First-principles data

| crystal | symmetry | method | remark | highest zone-center phonon [cm-1] |
|---|---|---|---|---|
| Hg3MgS2Se2 | Cmm2 | PET-MAD-S 1.6 (machine-learned potential) | without LO-TO splitting | 326 |